MACE-MPA-0+D3(BJ) (machine-learned potential) gives CaTiSiGeO7 (P1) a shear modulus (Hill average) of 62.57 GPa, a Young's modulus (Hill average) of 163.3 GPa, a Poisson's ratio (Hill average) of 0.305, a longitudinal speed of sound in a polycrystal of 7.717 km/s, a transverse speed of sound in a polycrystal of 4.085 km/s and an elastic Debye temperature of 592.1 K.

SevenNet-l3i5 (machine-learned potential) predicts that Sr2RhZn (P21/m) has a shear modulus (Hill average) of 12.94 GPa, a Young's modulus (Hill average) of 33.47 GPa, an energy relative to the R3m structure of 128.3 meV/atom, a Poisson's ratio (Hill average) of 0.293, a longitudinal speed of sound in a polycrystal of 2.997 km/s and a transverse speed of sound in a polycrystal of 1.621 km/s.

GFN1-xTB (tight binding) predicts that RuIr7 (Fm-3m) has a shear modulus (Hill average) of 119.0 GPa, a Young's modulus (Hill average) of 300.3 GPa, an elastic constant C11 of 350.9 GPa, an elastic constant C12 of 139.3 GPa, an elastic constant C44 of 128.7 GPa and a Poisson's ratio (Hill average) of 0.262.

SevenNet-l3i5 (machine-learned potential) gives MnNbZn6 (P4/mmm) a shear modulus (Hill average) of 31.27 GPa, a Young's modulus (Hill average) of 85.36 GPa, an elastic constant C11 of 128.8 GPa, an elastic constant C12 of 105.5 GPa, an elastic constant C13 of 90.24 GPa and an elastic constant C33 of 122.5 GPa.

PET-OMAD-S (machine-learned potential) predicts that BiInSb2Te6 (C2) (ordered C2 structure with 58% unlike-atom pairs) has a shear modulus (Hill average) of 10.56 GPa, a Young's modulus (Hill average) of 29.45 GPa, a highest zone-centre vibration of the computed cell of 140.0 cm⁻¹, a Poisson's ratio (Hill average) of 0.395, a longitudinal speed of sound in a polycrystal of 2.915 km/s and a transverse speed of sound in a polycrystal of 1.216 km/s.

rVV10 predicts that tetradymite-type Bi2SeTe2 (R-3m) has a shear modulus (Hill average) of 19.67 GPa, a Young's modulus (Hill average) of 49.64 GPa, an elastic constant C11 of 72.22 GPa, an elastic constant C12 of 20.04 GPa, an elastic constant C13 of 23.80 GPa and an elastic constant C33 of 41.64 GPa.

MACE-MPA-0 (machine-learned potential) gives YSc2Te3 (P-3m1) a shear modulus (Hill average) of 23.86 GPa, a Young's modulus (Hill average) of 62.95 GPa, an elastic constant C11 of 89.65 GPa, an elastic constant C12 of 33.25 GPa, an elastic constant C13 of 51.01 GPa and an elastic constant C33 of 71.71 GPa.

PET-OMAD-S (machine-learned potential) gives In2B4P3Sb3 (P3m1) a shear modulus (Hill average) of 14.69 GPa, a Young's modulus (Hill average) of 41.29 GPa, an elastic constant C11 of 122.4 GPa, an elastic constant C12 of 42.27 GPa, an elastic constant C13 of 46.47 GPa and an elastic constant C33 of 138.5 GPa.

PET-OMAD-S (machine-learned potential) predicts that W2IrRh3Al2 (Cmmm) has a shear modulus (Hill average) of 135.1 GPa, a Young's modulus (Hill average) of 342.6 GPa, a highest zone-centre vibration of the computed cell of 403.1 cm⁻¹, an energy relative to the I4mm order of 0.399 meV/atom, a Poisson's ratio (Hill average) of 0.268 and a longitudinal speed of sound in a polycrystal of 5.554 km/s.

MACE-MPA-0 (machine-learned potential) predicts that HfSnPtTe6 (Cm) has a shear modulus (Hill average) of 7.30 GPa, a Young's modulus (Hill average) of 18.64 GPa, a Poisson's ratio (Hill average) of 0.276, a longitudinal speed of sound in a polycrystal of 1.782 km/s, a transverse speed of sound in a polycrystal of 0.991 km/s and an elastic Debye temperature of 104.3 K.

PET-OMat-S (machine-learned potential) predicts that B1 strontium oxide has a shear modulus (Hill average) of 55.28 GPa, a Young's modulus (Hill average) of 135.9 GPa, an elastic constant C11 of 159.1 GPa, an elastic constant C12 of 45.70 GPa, an elastic constant C44 of 54.35 GPa and a Poisson's ratio (Hill average) of 0.229. When it is measured, the shear modulus is 58.1 GPa (298 K), the Young's modulus is 146.9 GPa (240 K, Hill average of single-crystal elastic constants), the C11 is 175.47 GPa (rock salt, 298 K), the C12 is 46 GPa (298 K), the C44 is 59 GPa (rock salt, single crystal) and the Poisson's ratio is 0.21.

HISS gives Ca3Ag2Sn (P4/mmm) (remark: doubtful) a shear modulus (Hill average) of 20.06 GPa, an elastic constant C11 of 57.10 GPa, an elastic constant C12 of 20.86 GPa, an elastic constant C33 of 54.69 GPa, a Poisson's ratio (Hill average) of 0.267 and a longitudinal speed of sound in a polycrystal of 3.683 km/s.

PET-OMat-S (machine-learned potential) gives TiMoNiCo5 (Pmm2) a shear modulus (Hill average) of 98.75 GPa, a Young's modulus (Hill average) of 252.7 GPa, a Poisson's ratio (Hill average) of 0.279, a longitudinal speed of sound in a polycrystal of 6.048 km/s, a transverse speed of sound in a polycrystal of 3.347 km/s and an elastic Debye temperature of 488.9 K.

PET-OMat-S (machine-learned potential) predicts that MgY2Zn2Cd2 (P-1) (ordered P-1 structure with 43% unlike-atom pairs) has a shear modulus (Hill average) of 19.77 GPa, a Young's modulus (Hill average) of 53.04 GPa, a highest zone-centre vibration of the computed cell of 268.8 cm⁻¹, an energy relative to the C2/m order of 17.95 meV/atom, a Poisson's ratio (Hill average) of 0.341 and a longitudinal speed of sound in a polycrystal of 3.747 km/s.

PET-OMAD-S+D3(BJ) (machine-learned potential) gives In2Al4As3Bi3 (P3m1) a shear modulus (Hill average) of 21.44 GPa, a Young's modulus (Hill average) of 56.57 GPa, an elastic constant C11 of 80.50 GPa, an elastic constant C12 of 37.45 GPa, an elastic constant C13 of 33.29 GPa and an elastic constant C33 of 101.6 GPa.

SevenNet-l3i5 (machine-learned potential) gives NbRu5RhAl5 (I-4m2) a shear modulus (Hill average) of 70.71 GPa, a Young's modulus (Hill average) of 190.5 GPa, an elastic constant C11 of 305.1 GPa, an elastic constant C12 of 152.3 GPa, an elastic constant C13 of 162.5 GPa and an elastic constant C33 of 300.9 GPa.

PET-OMat-S+D3(BJ) (machine-learned potential) gives Pd3V2S8 (P-3m1) a shear modulus (Hill average) of 9.72 GPa, a Young's modulus (Hill average) of 26.09 GPa, an elastic constant C11 of 38.39 GPa, an elastic constant C12 of 21.87 GPa, an elastic constant C13 of 17.86 GPa and an elastic constant C33 of 58.36 GPa.

MACE-MPA-0+D3(BJ) (machine-learned potential) gives PbPtO3 (Cmcm) a shear modulus (Hill average) of 36.80 GPa, a Young's modulus (Hill average) of 98.70 GPa, a Poisson's ratio (Hill average) of 0.341, a longitudinal speed of sound in a polycrystal of 3.693 km/s, a transverse speed of sound in a polycrystal of 1.815 km/s and an elastic Debye temperature of 255.6 K.

MACE-MPA-0 (machine-learned potential) predicts that Y4ScSb5 (I4/m) has a shear modulus (Hill average) of 35.81 GPa, a Young's modulus (Hill average) of 89.38 GPa, an elastic constant C11 of 127.9 GPa, an elastic constant C12 of 31.82 GPa, an elastic constant C13 of 18.49 GPa and an elastic constant C33 of 138.8 GPa.

DFT (LDA) gives Cs2RbIrO6 (Fm-3m) a shear modulus (Hill average) of 22.11 GPa, a Young's modulus (Hill average) of 58.63 GPa, an elastic constant C11 of 127.4 GPa, an elastic constant C12 of 20.49 GPa and an elastic constant C44 of 11.07 GPa.

SevenNet-l3i5 (machine-learned potential) predicts that Cd3MnTe4 (R3m) has a shear modulus (Hill average) of 11.77 GPa, a Young's modulus (Hill average) of 31.92 GPa, an elastic constant C11 of 55.71 GPa, an elastic constant C12 of 29.83 GPa, an elastic constant C13 of 25.55 GPa and an elastic constant C33 of 58.89 GPa.

MACE-MPA-0 (machine-learned potential) predicts that Li2CdGeS3Te (Cm) has a shear modulus (Hill average) of 14.28 GPa, a Young's modulus (Hill average) of 37.18 GPa, a Poisson's ratio (Hill average) of 0.302, a longitudinal speed of sound in a polycrystal of 3.714 km/s, a transverse speed of sound in a polycrystal of 1.979 km/s and an elastic Debye temperature of 228.0 K.

MACE-MPA-0 (machine-learned potential) gives MnRhCoSi (F-43m) a shear modulus (Hill average) of 69.15 GPa, a Young's modulus (Hill average) of 186.6 GPa, an elastic constant C11 of 256.9 GPa, an elastic constant C12 of 181.2 GPa, an elastic constant C44 of 103.5 GPa and a Poisson's ratio (Hill average) of 0.349.

PET-OMat-S (machine-learned potential) predicts that Ta2Ir3Co3 (Pm) has a shear modulus (Hill average) of 134.3 GPa, a Young's modulus (Hill average) of 345.7 GPa, a Poisson's ratio (Hill average) of 0.287, a longitudinal speed of sound in a polycrystal of 5.156 km/s, a transverse speed of sound in a polycrystal of 2.819 km/s and an elastic Debye temperature of 391.2 K.

PET-OMat-S (machine-learned potential) gives Cr3Si-type V3Pt a shear modulus (Hill average) of 84.62 GPa, a Young's modulus (Hill average) of 223.4 GPa, an elastic constant C11 of 377.8 GPa, an elastic constant C12 of 121.2 GPa, an elastic constant C44 of 63.66 GPa and a Poisson's ratio (Hill average) of 0.320.

DFT-r2SCAN gives Ir7Zn (Fm-3m) a shear modulus (Hill average) of 186.1 GPa, a Young's modulus (Hill average) of 472.2 GPa, an elastic constant C11 of 512.4 GPa, an elastic constant C12 of 253.4 GPa, an elastic constant C44 of 237.3 GPa and a Poisson's ratio (Hill average) of 0.268.

SevenNet-0 (machine-learned potential) predicts that Zr6CBi (R-3) (with the lattice vectors of Zr6CSb) has a shear modulus (Hill average) of 14.15 GPa, a Young's modulus (Hill average) of 40.03 GPa, an elastic constant C11 of 109.7 GPa, an elastic constant C12 of 71.95 GPa, an elastic constant C13 of 59.83 GPa and an elastic constant C33 of 102.6 GPa.

MACE-MPA-0 (machine-learned potential) gives Y2Au3Si (Pmm2) a shear modulus (Hill average) of 30.66 GPa, a Young's modulus (Hill average) of 82.97 GPa, a Poisson's ratio (Hill average) of 0.353, a longitudinal speed of sound in a polycrystal of 3.615 km/s, a transverse speed of sound in a polycrystal of 1.722 km/s and an elastic Debye temperature of 207.9 K.

Stillinger-Weber (force field) predicts that CdHgZn4Te6 (P3m1) has a shear modulus (Hill average) of 19.39 GPa, a Young's modulus (Hill average) of 51.45 GPa, an elastic constant C11 of 81.66 GPa, an elastic constant C12 of 38.42 GPa, an elastic constant C13 of 32.91 GPa and an elastic constant C33 of 74.76 GPa.

EAM (force field) predicts that MgAu8 (I4/mmm) has a shear modulus (Hill average) of 26.11 GPa, a Young's modulus (Hill average) of 73.79 GPa, an elastic constant C11 of 181.0 GPa, an elastic constant C12 of 105.2 GPa, an elastic constant C13 of 134.7 GPa and an elastic constant C33 of 164.0 GPa.

MACE-MPA-0 (machine-learned potential) gives CuInSn2O6 (R3) a shear modulus (Hill average) of 45.85 GPa, a Young's modulus (Hill average) of 121.2 GPa, an elastic constant C11 of 236.6 GPa, an elastic constant C12 of 122.5 GPa, an elastic constant C13 of 65.67 GPa and an elastic constant C33 of 122.0 GPa.

DFT-r2SCAN gives Mn3Ga (Pm-3m) (remark: doubtful: the cell is unstable against strain in DFT) a shear modulus (Hill average) of 64.46 GPa, a Young's modulus (Hill average) of 161.1 GPa, an elastic constant C11 of 164.8 GPa, an elastic constant C12 of 78.41 GPa, an elastic constant C44 of 84.30 GPa and a Poisson's ratio (Hill average) of 0.250.